Compound & Space group & Theory & Average volume per atom [Å^3/atom] \\
\hline
Mg₃ZnO₄ & R3̄m, rhombohedral & DFT-PBE & 9.7 \\